* cubic BN in F-43m, #216, copper dopant on a boron site, 1E20 defects/cc, defect charge -2, free-carrier scattering off: r2SCAN + T-matrix and Boltzmann transport (remark: this method missed its lab check on dopants that give free carriers; the defect's scattering is probably a little low) average defect scattering rate of 3 THz phonons from the force-constant difference alone 0.090 ns⁻¹, average defect scattering rate of 4 THz phonons from the force-constant difference alone 0.29 ns⁻¹, average defect scattering rate of 6 THz phonons from the force-constant difference alone 1.7 ns⁻¹, average defect scattering rate of 8 THz phonons from the force-constant difference alone 7.2 ns⁻¹, average defect scattering rate of 12 THz phonons from the force-constant difference alone 150 ns⁻¹, average defect scattering rate of 16 THz phonons from the force-constant difference alone 160 ns⁻¹
* hexagonal indium nitride, point defect Sn(In), charge state +1: r2SCAN tin–nitrogen distance for the 4 closest nitrogen neighbors 2.09 Å, Sn–N bond-stretching force constant (4 nearest N neighbours) 9.6 eV/Å²